First-principles data

| compound | case | theory | result |
|---|---|---|---|
| layered hexagonal (held flat) Al0.75Sc0.25N with Hf on 2.08% of the cation sites and C on 2.08% of the anion sites | stress-free, one quasi-random Al35Sc12HfCN47 cell | r2SCAN+rVV10 | Al effective coordination number 4.6; average bond length of Al 1.972 Å; Sc effective coordination number 4.9; average bond length of Sc 2.105 Å; Hf effective coordination number 4.7; average bond length of Hf 2.089 Å |
| h-BN-like bulk Al0.75Sc0.25N (layers kept flat) with 4.17% cation-site Hf and 4.17% anion-site C substitution | cell and ions relaxed to zero stress, single Al34Sc12Hf2C2N46 SQS cell | r2SCAN+rVV10 | Al effective coordination number 4.5; average bond length of Al 1.972 Å; Sc effective coordination number 4.9; average bond length of Sc 2.111 Å; Hf effective coordination number 4.8; average bond length of Hf 2.097 Å |
| Be/Hf co-doped zinc-blende AlN (8.33% Be and 8.33% Hf, as fractions of cation sites) | cell and ions relaxed to zero stress, single Al40Be4Hf4N48 SQS cell | r2SCAN+rVV10 | Al effective coordination number 4.0; average bond length of Al 1.893 Å; Hf effective coordination number 4.0; average bond length of Hf 2.024 Å; Be effective coordination number 3.9; average bond length of Be 1.836 Å |
| (Li, P) co-doped layered hexagonal AlN with 16.7% Li and 16.7% P on the cation sites, layers held flat | cell and ions relaxed to zero stress, single Al32Li8P8N48 SQS cell | r2SCAN+rVV10 | Al effective coordination number 4.3; average bond length of Al 1.918 Å; Li effective coordination number 4.4; average bond length of Li 2.025 Å; P effective coordination number 3.9; average bond length of P 1.704 Å |
| AlN:As (wurtzite, 2.08% of anion sites substituted) | fully relaxed Al48N47As supercell | r2SCAN+rVV10 | Al effective coordination number 3.9; average bond length of Al 1.896 Å; N effective coordination number 4.0; average bond length of N 1.894 Å; As effective coordination number 4.0; average bond length of As 2.241 Å |
| layered hexagonal (held flat) Al0.75Sc0.25N with C on 4.17% of the anion sites and O on 4.17% of the anion sites | cell and ions relaxed to zero stress, single Al36Sc12C2N44O2 SQS cell | r2SCAN+rVV10 | Al effective coordination number 4.4; average bond length of Al 1.959 Å; Sc effective coordination number 4.9; average bond length of Sc 2.112 Å; N effective coordination number 4.5; average bond length of N 1.988 Å |
| layered hexagonal (held flat) AlN with Ca on 8.33% of the cation sites and Hf on 8.33% of the cation sites | clamped to the wurtzite phase's (0001) plane at -3% biaxial strain, one quasi-random Al40Ca4Hf4N48 cell | r2SCAN+rVV10 | Al effective coordination number 3.3; average bond length of Al 1.788 Å; Ca effective coordination number 4.0; average bond length of Ca 2.154 Å; Hf effective coordination number 4.0; average bond length of Hf 2.004 Å |
| layered hexagonal (held flat) AlN with Mg on 8.33% of the cation sites and Si on 8.33% of the cation sites | clamped to the wurtzite phase's (0001) plane at +2% biaxial strain, one quasi-random Al40Mg4Si4N48 cell | r2SCAN+rVV10 | Al effective coordination number 4.0; average bond length of Al 1.873 Å; Mg effective coordination number 4.3; average bond length of Mg 1.984 Å; Si effective coordination number 4.0; average bond length of Si 1.783 Å |